formula; space group; case; theory; remark; result
α-Al2O3; R-3c; Cl on O's site next to interstitial H, charge +1, spin 1/2, about C1 symmetry, nucleus: O with 4 Al at 1.78 to 1.97 Å, 2.09 Å from the atom with the most spin; r²SCAN on HSE06 geometries; this charge is never the stable one; "e²qQ/h for ¹⁷O 1.93 MHz; integrated spin magnetization in the atom's Voronoi volume 0.051 electrons"
gaseous Zr(OiPr)2; -; name: diisopropoxozirconium; PBE0-D3(BJ)//ωB97X-D3(BJ); not checked against measurements; vertical detachment energy of the anion 0.60 eV
the reaction CO* → C* + O* on Mo(110) precovered with 12.5 CO per nm²; -; 1.12 nm² cell; rev-vdW-DF2; not checked against measurements; surface reaction energy ΔE, each adsorbate in its own cell -0.75 eV
monoclinic HfO2; P2_1/c; Cd(Hf) defect, net spin 0 μB at charge 0 and 1 μB at charge -1; HISS; "a lower electronic state was found; one charge is never the lowest (negative U); one vibration describes it poorly; from an extrapolated curve; such values missed their lab check"; dimensionless Huang–Rhys coupling constant S for the defect relaxing in charge state -1 from its charge 0 geometry 160
amorphous SiO2 with 4.1 OH per nm²; -; "MoCl5 adsorbed on a full inhibitor layer of (dimethylamino)trimethylsilane (bound by SiMe3(NMe2) + H* → SiC3H9* + C2H7N; 2.8 per nm²), less one molecule per cell,, 1.45 nm² cell"; r²SCAN+rVV10; "not checked against measurements; one patch of a glass that a learned potential made; the slab has a lower form"; non-dissociative adsorption energy (negative if bound) -0.66 eV
InGaZnO4; P2/m; Re on Ga's site, Ga and Zn ordered in rows, charge +3, spin 1/2, about Cs symmetry, nucleus: In with 6 O at 2.11 to 2.36 Å, 3.72 Å from the atom with the most spin, mean of 2 alike; DD-PBE0 on HSE06 geometries; -; integrated spin magnetization in the atom's Voronoi volume 0.001 electrons
NiSi; Pnma; slip along [001] on the (010) plane, between atomic planes 1.67 Å apart, axes b < a < c; RPBE on r²SCAN geometries; not checked against measurements; unstable stacking fault energy γ_usf with relaxation only normal to the slip plane 1662 mJ/m²
GSFE-curve midpoint (u/b = 0.5, b = 1/6[11-2]) on (111) in random fcc Cu0.75Au0.25; -; without segregation; r2SCAN; rough; expansion normal to the fault plane 0.06 Å